Computed values

Within DFT (r2SCAN), the neutral point defect V(S) in Cu₂SiS₃ (#36) (8b site (0.16, 0.18, 0.38), under S-rich conditions) is found to have a formation energy before geometry optimization of 3.64 eV and a net magnetic moment change Δμ of 0.0 μB.
The neutral point defect V(Y) in C14 Mg₂Y (#194) (Y-rich limit) was studied in DFT (r2SCAN), where its formation energy before geometry optimization equals 2.07 eV.
Within DFT (r2SCAN), a neutral O vacancy in Y3ScO6 (R-3) (site 18f at 0.03 0.21 0.4, O-rich) is found to have a formation energy before geometry optimization of 7.08 eV and a net magnetic moment change Δμ of 0.0 μB.
The neutral point defect V(K) in Ga₃K₂ (#139) (Wyckoff position 4e at (0, 0, 0.39), K-rich limit) was studied in DFT (r2SCAN), where its formation energy before geometry optimization equals 0.94 eV.
The neutral point defect V(Ru) in hollandite-type Ru₆BaO₁₂ (8g site at (0.08, 0.6, 0.25), under Ru-rich conditions) was studied in DFT (r2SCAN), where its formation energy before geometry optimization equals 4.24 eV and its net magnetic moment change Δμ equals 2 μB.
Within DFT (r2SCAN), the neutral point defect V(O) in tantalum pentoxide (Ta₂O₅) (#55) (Wyckoff 2a, (x, y, z) = (0, 0, 0), O-rich chemical potentials) (remark: Another defect let the crystal relax to a form that is 4 meV per atom lower, so the crystal is unstable at 0 K, and these numbers are for the undistorted form) is found to have a formation energy before geometry optimization of 6.96 eV and a net magnetic moment change Δμ of 0.0 μB.
Within DFT (r2SCAN), the neutral point defect V(Ca) in PtCaSi (#14) (Ca-rich limit) is found to have a formation energy before geometry optimization of 3.13 eV and a net magnetic moment change Δμ of 0.0 μB.
The neutral point defect V(In) in ordered In₀.₂₅Ga₀.₇₅N (#8) (In-rich limit) was studied in DFT (r2SCAN), where its formation energy before geometry optimization equals 6.18 eV and its net magnetic moment change Δμ equals 3 μB.